{"formula": "rocksalt CsH", "sg": "Fm-3m", "xc": "GW (G₀W₀@PBE)", "calculated lowest direct band-gap energy E_dir [eV]": 4.224, "measured": "band gap = 4.4 eV (at zero pressure)"}
{"formula": "Ni3AgSn2Sb", "sg": "Cm", "xc": "DFT-r2SCAN", "E_f [eV atom⁻¹]": -0.06}